the reaction SiCl2I2* → SiCl2I* + I* on Si/Ti-terminated C54-TiSi2(131) (axes a < b < c) | harmonic transition-state theory on rev-vdW-DF2 (remark: this method missed its lab check on barriers; it probably has a faster way to split) | log10 k_b (s⁻¹ per site, unit coverages) at 300 °C 0.7 | common logarithm of the reaction probability per molecule striking the surface from the gas at 300 °C 0.0
MoF₆(ads) → MoF₅(ads) + F(ads) on Mo(110) at a NH precoverage of 5.3 nm⁻², simulation cell of 1.12 nm² in the surface plane | rev-vdW-DF2 (remark: the layer rearranges into a higher form than its reference, and a lower one may exist; DFT didn't follow the whole path; the saddle is mainly another motion than the bond's breaking) | Mo–F distance in the transition state, breaking bond 2.02 Å | ν‡ (magnitude of the imaginary frequency, fixed slab) 79 1/cm | net Bader charge of the adsorbate at the transition state -1.47 e | E_ZPE(TS) − E_ZPE(IS) 0.00 eV
alpha-quartz SiO2 (P3221), interstitial Si, net spin 0 μB at charge +2 and 1 μB at charge +1, in a metastable form at charge +2 | DD-r2SCAN (remark: such values missed their lab check) | reorganisation energy λ for q = +2, starting at the q = +1 equilibrium geometry 2.64 eV | reorganisation energy λ for q = +1, starting at the q = +2 equilibrium geometry 2.68 eV
an isolated pair of neutral Be and Xe atoms, lowest electronic state found, the interaction energy over the bare nuclei's repulsion | scalar-relativistic r2SCAN (remark: not checked against measurements) | screening function χ at an internuclear separation of 1.5 Å 0.00528 | screening function χ at an internuclear separation of 1.6 Å 0.00408 | screening function χ at an internuclear separation of 1.8 Å 0.00252 | screening function χ at an internuclear separation of 2 Å 0.00164 | screening function χ at an internuclear separation of 2.2 Å 0.00111 | screening function χ at an internuclear separation of 2.4 Å 0.000752
AlN, O_N center, charge 0, spin 1/2, about Cs symmetry, nucleus: Al with 1 O at 1.85 Å and 3 N at 1.86 to 1.89 Å, 3.21 Å from the atom with the most spin | HSE06 hybrid DFT (remark: this charge is never the stable one; the isotropic part lacks core polarization) | smallest-magnitude principal value of the ²⁷Al hyperfine tensor 22.3 MHz | principal ²⁷Al hyperfine coupling of second-largest magnitude 22.9 MHz | largest-magnitude principal component of A(²⁷Al) 27.7 MHz
hexagonal Zr₅ZnSn₃ (No. 193), after r2SCAN structural relaxation | r2SCAN meta-GGA | ⟨v_F⟩ 3.36 ×10⁵ m/s
orthorhombic PtF₄ (No. 43) | rev-vdW-DF2 (remark: has imaginary modes; on a k-mesh that can miss the band edges) | calculated E_g 1.29 eV
Al3Sc (Pm-3m), interstitial Cl, another low site, Cl next to 3 Al and 1 Sc, 1.67 Å from the nearest ideal Al site | r2SCAN meta-GGA | lowest of the three local vibrational mode energies of Cl (host atoms fixed) 33 meV | ħω_2 of Cl in the frozen host (ω_1 ≤ ω_2 ≤ ω_3) 34 meV | highest vibrational mode energy ħω of Cl (host atoms fixed) 34 meV